Calculated properties

compound	space group	theory	remark	result
Ni₉Co₂O₁₂	C2/m	r2SCAN+U	-	largest atom-resolved magnetic moment 1.65 μB; magnetic polarization J 0.00 T; energy by which FM order is favored over the best competing order -86 meV per magnetic atom
Cr31Rh5Al4	P4/mmm	r²SCAN	-	largest atom-resolved magnetic moment 2.73 μB; magnetic polarization J 0.08 T; abs(P(EF)) 29 %
KMnAs₄	C2	r²SCAN	-	largest atom-resolved magnetic moment 3.84 μB; magnetic polarization J 0.00 T; energy by which FM order is favored over the best competing order -67 meV per magnetic atom
Fe₃Pd	Fm3̄m	r²SCAN	-	largest atom-resolved magnetic moment 3.17 μB; magnetic polarization J 2.08 T; abs(P(EF)) 57 %; energy by which FM order is favored over the best competing order 172 meV per magnetic atom
Ag₃CrGe₁₂Te₁₆	R3m	r²SCAN	the magnetic order is undecided	largest atom-resolved magnetic moment 3.27 μB; magnetic polarization J 0.00 T; abs(P(EF)) 0.00 %; energy by which FM order is favored over the best competing order -1 meV per magnetic atom
VRh₄Zn₃	Im3̄m	r²SCAN	the magnetic order is undecided	largest atom-resolved magnetic moment 0.73 μB; magnetic polarization J 0.06 T; abs(P(EF)) 35 %; energy by which FM order is favored over the best competing order 1 meV per magnetic atom
GdNb₄Se₈	P6₃/mmc	r²SCAN	the magnetic order is undecided	largest atom-resolved magnetic moment 6.99 μB; magnetic polarization J 0.30 T; abs(P(EF)) 29 %; energy by which FM order is favored over the best competing order 0.0 meV per magnetic atom
Ni₅Mo₇O₂₆	P2	r2SCANh	-	largest atom-resolved magnetic moment 1.69 μB; magnetic polarization J 0.00 T; energy by which FM order is favored over the best competing order -9 meV per magnetic atom
KGdO₂	R3̄m	r²SCAN	-	largest atom-resolved magnetic moment 6.86 μB; magnetic polarization J 0.00 T; energy by which FM order is favored over the best competing order -4 meV per magnetic atom
WCoBe	Imma	r²SCAN	-	largest atom-resolved magnetic moment 1.56 μB; magnetic polarization J 0.58 T; abs(P(EF)) 37 %; energy by which FM order is favored over the best competing order 49 meV per magnetic atom
FeCo₃Ga₄	Im3̄m	r²SCAN	-	largest atom-resolved magnetic moment 1.91 μB; magnetic polarization J 0.13 T; abs(P(EF)) 42 %
FeRh₃Al₄	P4/mmm	r²SCAN	the magnetic order is undecided	largest atom-resolved magnetic moment 1.98 μB; magnetic polarization J 0.06 T; abs(P(EF)) 2 %; energy by which FM order is favored over the best competing order -7 meV per magnetic atom